{"formula": "La2Be2GeO7", "sg": "P-421m", "case": "ion: Cu, by: interstitial", "xc": "the learned potential PET-MAD (on structures that it relaxed and DFT didn't)", "MLIP-predicted Em(Cu_i) [eV]": 0.67, "Em (Cu_i, 3D, MLIP) [eV]": 0.72}
{"formula": "pyrochlore Lu2Ge2O7", "sg": "Fd-3m", "case": "ion: Cu, by: interstitial", "xc": "the learned potential PET-MAD (on structures that it relaxed and DFT didn't)", "MLIP-predicted Em(Cu_i) [eV]": 2.24, "Em (Cu_i, 3D, MLIP) [eV]": 2.24}
{"formula": "barium strontium niobium oxide Ba3Sr2Nb4O15", "sg": "P-3m1", "case": "ion: Cu, by: interstitial", "xc": "the learned potential PET-MAD (on structures that it relaxed and DFT didn't)", "MLIP-predicted Em(Cu_i) [eV]": 1.40}
{"formula": "β-CaB4O7", "case": "ion: Cu, by: interstitial", "xc": "the learned potential PET-MAD (on structures that it relaxed and DFT didn't)", "MLIP-predicted Em(Cu_i) [eV]": 1.31}
{"formula": "melilite-type Sr2MgGe2O7", "case": "ion: Cu, by: interstitial", "xc": "the learned potential PET-MAD (on structures that it relaxed and DFT didn't)", "MLIP-predicted Em(Cu_i) [eV]": 1.44, "Em (Cu_i, 3D, MLIP) [eV]": 1.47}
{"formula": "benitoite-type BaSi4O9", "case": "ion: Cu, by: interstitial", "xc": "the learned potential PET-MAD (on structures that it relaxed and DFT didn't)", "MLIP-predicted Em(Cu_i) [eV]": 1.38, "Em (Cu_i, 3D, MLIP) [eV]": 1.45}
{"formula": "pyrochlore Y2Ge2O7", "sg": "Fd-3m", "case": "ion: Cu, by: interstitial", "xc": "the learned potential PET-MAD (on structures that it relaxed and DFT didn't)", "MLIP-predicted Em(Cu_i) [eV]": 2.14, "Em (Cu_i, 3D, MLIP) [eV]": 2.14}